Calculated properties

crystal; symmetry; method; result
AuCd-type MoPt; -; DFT-r2SCAN; "ΔSC 0.050 meV; London penetration depth λL 44 nm; ξ 1500 nm; phonon-enhanced Sommerfeld coefficient 4.4 mJ/(K² mol of formula units); sum of the spin-up and spin-down DOS at the Fermi energy 0.67 per eV per atom; ħω_p 5.2 eV"
LaAgSb2; #129; r²SCAN+rVV10; "lanthanum phonon band centre 108 cm^-1; silver phonon band centre 87 cm^-1; antimony phonon band centre 106 cm^-1"